Simulation summary

compound	functional	remark	D(0 K) [eV]
gas-phase dissociation SbH2(OSiMe3)⁺ (in loosely held pieces) → SbH2⁺ + OSiMe3	ωB97M-V//ωB97X-D3(BJ)	not checked against measurements	3.71